Calculations on an individual F atom on the (100) surface of Rh with r2SCAN+rVV10 (remark: the program warned about an electronic state) yield a closest Rh separation at the energetically most favourable adsorption site of 2.08 Å, an adatom z coordinate at its ground-state site, with the clean surface's topmost atom at z = 0 of 1.60 Å, a Bader charge in the most favourable adsorption site of -0.64 e and a magnitude of the Hirshfeld atomic spin population N↑ − N↓ of the adatom at the minimum-energy site of 0.00 Bohr magnetons.